MACE-MPA-0 (machine-learned potential) predicts that In4AlSb5 [R3m] has a Voigt–Reuss–Hill shear modulus of 17.90 GPa, a Young's modulus (Voigt–Reuss–Hill average) of 46.98 GPa, an elastic stiffness c11 of 71.00 GPa, an elastic stiffness c12 of 29.40 GPa, an elastic stiffness c13 of 24.02 GPa and an elastic stiffness c33 of 78.41 GPa.

GGA-PBEsol predicts that layered hexagonal AlN has a Voigt–Reuss–Hill shear modulus of 123.8 GPa, a Young's modulus (Voigt–Reuss–Hill average) of 311.7 GPa, a total energy per atom referenced to the wurtzite (B4) structure of 91.58 meV atom⁻¹, a Poisson's ratio (Voigt–Reuss–Hill average) of 0.258 and a polycrystalline P-wave velocity of 10.44 km s⁻¹. As measured, AlN (P63mc) has a shear modulus of 126 GPa (ceramic, hot-pressed), a Young's modulus of 340 GPa (98% AlN ceramic), a Poisson's ratio of 0.26 and a longitudinal speed of sound of 10.4 km/s.